First-principles data

Within r2SCAN shifted to the HSE06 gap, Dy2C3O9 in I2_13 is found to have an optical absorption edge at 10 μm⁻¹ (direct transitions only) of 8.07 eV, an α_direct at λ = 589 nm of 0.00 per μm and a limiting efficiency of a 0.5-micrometre-thick solar cell based on the direct absorption spectrum of 0.0 %.
AuHg2CsCl8 in P-1 was studied in r2SCAN+rVV10, where its average Bader volume of Cs equals 39.5 Å³, its average Bader volume of Hg equals 24.9 Å³, its average Bader volume of Au equals 18.7 Å³ and its average Bader volume of Cl equals 30.9 Å³.
Within r2SCAN meta-GGA, AuPd5P in P4/mmm is found to have a Pd–P nearest-neighbor distance of 2.41 Å and a Pd–Au nearest-neighbor distance of 2.78 Å.
C2HAg2ClN2S2 in P2_1/c was studied in r2SCAN+rVV10 shifted to the HSE06 gap, where its RI (long-wavelength limit) equals 2.10, its electronic contribution to the dielectric constant equals 4.40, its refractive index n (λ = 589 nm) equals 2.19, its long-wavelength birefringence equals 0.259, its birefringence at 589 nm equals 0.299 and its Abbe number equals 14.
Within r2SCAN meta-GGA, PdNi3TiZrHfAs4 in Pm is found to have a Ni–As nearest-neighbor distance of 2.35 Å, a Pd–As nearest-neighbor distance of 2.49 Å, a Ti–As nearest-neighbor distance of 2.50 Å, a Hf–Ni nearest-neighbor distance of 2.71 Å and a Zr–As nearest-neighbor distance of 2.71 Å.
Within r2SCAN meta-GGA, Bi3O10P2 in P-1 is found to have a total spin moment M_spin with spin–orbit coupling (SOC) of 0.97 μB per formula unit.
SnPd9Mg2 in I4mm was studied in r2SCAN meta-GGA, where its formation enthalpy equals -0.5 eV/atom.
Within r2SCAN meta-GGA, BePdLaN in P4/nmm is found to have a N 2p electron count per atom (filled states) of 4.0 and a normalized first moment of the occupied N 2p projected density of states about E_F of -3.30 eV.